Simulation summary

normal Si-Si linkage near the interface of Si-lattice-matched strained Si0.5Ge0.5(001) with SiO2, 1.6 Å into the Si0.5Ge0.5 from interface 1, total charge 0, reaction: Si-Si + HF → Si-F + H-Si | HSE06 (remark: one path at one site in one model; the products have a lower arrangement; not checked against measurements) | energy of the final state relative to the neutral site alone and HF in the gas: 0.18 eV
In-Ga-Zn oxide (amorphous, 4:2:3 metal atomic ratio), In atom (neighbours O at 2.05, 2.05, 2.06 and 2.16 Å; nearest metal Zn at 3.24 Å; 3.5 Å from the defect) at an O vacancy (charge +2; the missing O was bonded to 2 In, 1 Ga and 1 Zn; nearest metals Zn at 2.0 Å, In at 2.2 Å, Ga at 2.3 Å, In at 2.6 Å and Zn at 3.1 Å) | LAK ΔSCF on r2SCAN geometries (remark: not checked against measurements; a learned potential made the glass; without the cell's charged background, about 0.2 eV higher per unit of positive charge) | core-level In 3d binding-energy shift (relative to its element's mean in the defect-free film): 0.72 eV
La-doped polar orthorhombic ZrO2 (Pca2₁) with La on 6.25% of cation sites, compensating vacancies on 1.56% of O sites, and the dopants filling adjacent cation planes normal to b in turn, stress-free conditions, Zr30La2O63 computational cell, concerted polarization reversal of the whole cell via the tetragonal state | r2SCAN+rVV10 | volume per cation site (at the transition state): 34.67 Å³ | computed band gap (at the transition state): 4.12 eV
K adatom on a free-standing 1H-WSe2 monolayer with two neighbouring V_Se2 column vacancies, top and bottom Se missing in each | rev-vdW-DF2 on r2SCAN+rVV10 geometries (remark: the same calculation in r2SCAN+rVV10 missed its lab check) | binding energy (at its deepest site, against the free atom, positive if bound): 2.36 eV | energy relative to the free atom (at the transition state for passing through): 0.01 eV | energy relative to an adatom on the pristine sheet (at its deepest site): -1.47 eV | energy relative to an adatom on the pristine sheet (at the transition state for passing through): 0.91 eV
the gas-phase ion-pair formation e⁻ + MoCl3(NH2) → MoCl3⁺ + NH2⁻ + e⁻ | B2GP-PLYP-D3(BJ)//ωB97X-D3(BJ) (remark: not checked against measurements) | thermochemical threshold energy at 0 K: 11.36 eV
gaseous AlMe2(OSiMe3), name: dimethyl(trimethylsiloxo)aluminium | PBE0-D3(BJ)//ωB97X-D3(BJ) (remark: not checked against measurements; the ion is at best metastable) | adiabatic electron affinity: 0.09 eV | anion vertical detachment energy: 0.97 eV
the reaction BCl3* → BCl2* + Cl* on Mo(111) | RPBE//rev-vdW-DF2 (remark: not checked against measurements) | reaction energy (each species adsorbed separately): -0.47 eV
trivalent Si center back-bonded to two Si atoms and one O atom near the Si(001)/SiO2 interface, 1.2 Å into the Si from interface 1, total charge 0, reaction: Si• + NH3 → Si-NH2 + H | HISS (remark: one path at one site in one model; the released atom ends up bonded, not free; an end point may not be fully relaxed; more than one step, with one saddle converged; not checked against measurements) | forward barrier: 0.39 eV
wurtzite-type AlN with indium on 16.7% of the cation sites, segregated to every second (0001) plane, Al40In8N48 cell relaxed to zero stress, P reversal in 48 f.u., lowest-energy path obtained with no constraints imposed | r2SCAN+rVV10 | volume per cation site (at the transition state): 22.76 Å³ | c/a ratio (at the transition state): 1.635 | computed band gap (at the transition state): 2.88 eV
HF2⁻-induced Si–C bond scission in Si(OSiH3)(OH)2–CH3 (low-k OSG cluster model) in aqueous solution, extra explicit waters: 3, etchant: 1 M, mechanism: associative | r2SCAN-D4/SMD//B3LYP-D4 (remark: this method missed its lab check) | Gibbs energy barrier at 25 °C (largest rise from the reactants or any minimum reached first): 140.3 kJ/mol | log10 of the Eyring rate per bond in s⁻¹ (25 °C, 1 mol/L of etchant): -11.8
SiHN(C(CH3)(NCH3))(CH3) adsorbed on Ir(111) | optB88-vdW//rev-vdW-DF2 (remark: the same calculation in rev-vdW-DF2 missed its lab check) | formation energy (against CH4(g), NH3(g), SiH4(g) and H2(g)): 0.88 eV
a (001) superlattice of rutile TiO2 and SnO2, 3 and 3 cation planes in turn, stress-free, space group Amm2, the ideal rutile cell's axes a ≤ b, single domain at 0 K and fixed strain | PBEsol (remark: the same calculation in r2SCAN+rVV10 missed its lab check; the cell is polar, so this may be a frozen ferroelectric's response; undoped rutile TiO2 comes out much too soft) | mean static permittivity: 63.2 | static permittivity normal to the layers: 25.7 | static permittivity along a: 81.9 | static permittivity along b: 81.9 | static permittivity along c: 25.7